Simulation summary

| Crystal | Symmetry | System | Method | Remark | Work function φ [eV] |
|---|---|---|---|---|---|
| MnFe3 | I4/mmm | (100) surface, 6.9 Å film | HSE06 hybrid DFT | doubtful | 4.2 |
| CuRu2O6 (100) | P42/mnm | t_film = 9.0 Å | vdW-DF | - | 6.1 |
| Zn2MoHf2 (100) | Cmmm | t_film = 5.4 Å | r2SCAN meta-GGA | - | 3.9 |
| SnCu4Au4 (001) | I4/m | t_film = 8.7 Å | r2SCAN meta-GGA | - | 4.7 |